Computed values

NbOI2-structured monolayer NbOCl2, biaxial strain ε = +1%, relaxation started from a polar configuration / DFT (LDA) (remark: the same calculation in r2SCAN+rVV10 missed its lab check) / polar displacement of the metals along the metal-oxygen chain axis: 0.104 Å